Computed values

WCrB8 [#12], +1.2% biaxial strain parallel to (001) by MACE-MPA-0 (machine-learned potential) -> cell volume per atom 8.2 A^3/atom